First-principles data

CaBi6O4(PO4)4 [P-1], at 300 K
functional: r2SCAN
a-axis lattice thermal conductivity: 1.2 W m⁻¹ K⁻¹
κph ∥ b: 1.1 W m⁻¹ K⁻¹
lattice thermal conductivity along the c axis: 1.1 W m⁻¹ K⁻¹

MgZn3Se4 [P-43m], at 600 K
functional: r2SCAN
cubic-to-harmonic force ratio in percent at classical thermal displacements: 30
% of heat-carrying phonon scattering from 4ph processes: 26
off-diagonal contribution to lattice thermal conductivity in percent: 3

ZnP2 [Pna2_1]
functional: r2SCAN
remark: without LO-TO splitting
highest optical phonon frequency at Γ: 474 cm-1

Cu2MnGaTe4 [I-42m], at 300 K
functional: r²SCAN+rVV10
upper cut-off frequency enclosing 50% of the integrated spectral thermal conductivity κ(ω): 29 cm-1
upper cut-off frequency enclosing 90% of the integrated spectral thermal conductivity κ(ω): 72 cm-1

Bi2CuO4 [I4cm]
functional: r2SCAN
average on-site force constant of Bi: 233 N/m
average on-site force constant of Cu: 246 N/m
average on-site force constant of O: 176 N/m

Sc2(TeO3)3 [P2_1/c]
functional: r2SCAN
εs: 13.4

BaSrCu2S2F2 [P4mm]
functional: r2SCAN
average frequency weighted by the Ba partial VDOS: 108 cm-1
average frequency weighted by the Sr partial VDOS: 132 cm-1
average frequency weighted by the Cu partial VDOS: 84 cm-1
average frequency weighted by the S partial VDOS: 215 cm-1
average frequency weighted by the F partial VDOS: 256 cm-1

stannite Cu2MnSnS4 [I-42m]
functional: r2SCAN
remark: without LO-TO splitting
highest optical phonon frequency at Γ: 341 cm-1

CuAlTeS [I2_12_12_1], holes
functional: HSE06+SOC
maximum PF/τ at room temperature: 34 ×10¹⁰ W/(m K² s)
maximum PF/τ at 600 K: 69 ×10¹⁰ W/(m K² s)
maximum PF/τ at 900 K: 90 ×10¹⁰ W/(m K² s)

chalcopyrite MgSiAs2, negative charge carriers (e⁻)
functional: PBEsol on HSE06 bands
drift mobility along the a axis at room temperature: 570 cm²/Vs
carrier drift mobility in the c direction at room temperature: 450 cm²/Vs

Ti2Ru3As2 [R3m], at 300 K
functional: r2SCAN
a-axis lattice thermal conductivity: 12 W m⁻¹ K⁻¹
κph ∥ b: 12 W m⁻¹ K⁻¹
lattice thermal conductivity along the c axis: 9.1 W m⁻¹ K⁻¹

Ho2CuB4O10 [P2_1/c]
functional: r2SCAN
rms vibrational amplitude of Ho in the a direction at 298 K: 0.062 Å
r.m.s. amplitude of vibration of holmium parallel to the b axis at 298 K: 0.056 Å
Ho c-axis RMS displacement at 298 K: 0.054 Å
rms vibrational amplitude of Cu in the a direction at 298 K: 0.058 Å
r.m.s. amplitude of vibration of copper parallel to the b axis at 298 K: 0.083 Å
Cu c-axis RMS displacement at 298 K: 0.058 Å

MgZnSe2 [P-4m2]
functional: r2SCAN
thermal expansion contribution to the band gap temperature coefficient at room temperature: -0.09 meV/K
band gap shift due to zero-point lattice expansion: -20 meV
band gap shift at room temperature due to zero-point and thermal lattice expansion: -29 meV

RhPdGe2 [Pmc2_1]
functional: r2SCAN
(1/ρ)(dρ/dT) at room temperature: 0.35 % per K
ρ(77 K): 8.4 micro-ohm cm
8 nm wire resistivity at room temperature along the best of three axes: 38 micro-ohm cm
current-weighted average electron MFP ⟨ℓ⟩ at room temperature: 5.5 nm
transport relaxation time τtr (Drude model, 300 K): 8.2 fs
κel at room temperature from the Wiedemann–Franz relation: 16 W m⁻¹ K⁻¹

Bi2GeTe4 [R-3m], holes
functional: r²SCAN+SOC
remark: The undoped crystal's own electrons and holes change the coefficient by 10 μV/K or more up to 10¹⁹ per cm³ at 300 K, up to 10²⁰ at 600 K and up to 10²⁰ at 900 K, and the second set's often at heavier doping and lower temperature too. Those values hang on the gap, and on giving electrons and holes the same relaxation time. r2SCAN usually makes a gap too narrow. HSE06 gives these bands a gap of 0.07 eV
thermoelectric power at 600 K and a carrier density of 1e+18 cm⁻³: 76 μV K⁻¹
thermoelectric power at 600 K and a carrier density of 1e+19 cm⁻³: 146 μV K⁻¹
thermoelectric power at 600 K and a carrier density of 1e+20 cm⁻³: 207 μV K⁻¹
thermoelectric power at 600 K and a carrier density of 1e+21 cm⁻³: 82 μV K⁻¹

Cs2MnSe2 [Ibam]
functional: r²SCAN+rVV10
average on-site force constant of Cs: 29 N/m
average on-site force constant of Mn: 99 N/m
average on-site force constant of Se: 76 N/m